Calculated properties

compound; symmetry; case; theory; remark; electron band mass [mₑ]
lead zirconate; I4/m, No. 87; -; mBJ; -; 0.54
Ba3SrO4; Pm-3m; -; GLLB-SC; -; 0.54
WMoO6; P21/m; -; WC; -; 0.49
ZrSn3S8; R-3m, No. 166; uniaxial strain ∥ [0001]: -0.8%; PBE; -; 0.48
Li5PS4Cl2; Amm2; -1.5% uniaxial strain along [010]; r²SCAN; -; 1.16
ScAl3N4; P-43m, No. 215; -; PBEsol; -; 0.68
PbAl2S4; Cccm, No. 66; (001)-plane biaxial strain: +2%; r²SCAN; -; 0.62
Li3NbS4; P-43m, No. 215; (001)-plane biaxial strain: +0.75%; optB88-vdW; doubtful; 1.90